First-principles data

- Ti$_4$Co$_4$Sb$_3$As (P$\bar{4}$3m, No. 215): MACE-MPA-0+D3(BJ) (machine-learned potential) compression modulus 192 GPa